DFT results

According to rVV10, Ga4Se3S in Cm, monoclinic (ordered, space group Cm, 44% unlike pairs) has an energy relative to the Cm order with 39% unlike pairs of -1.172 meV/atom.